DFT results

ordered NiTe$_{0.5}$S$_{0.5}$ (space group P1, #1); r2SCAN+rVV10; density 6.76 g/cm³; energy above the convex hull of competing phases 22 meV/atom; E$_{coh}$ per atom 4.20 eV atom⁻¹; density of states at the Fermi energy 0.45 per eV per atom
Ti3NbAs5 (space group Cm); r2SCAN+rVV10; density 6.38 g/cm³; energy above the convex hull of competing phases 102 meV/atom; E$_{coh}$ per atom 4.92 eV atom⁻¹; density of states at the Fermi energy 0.52 per eV per atom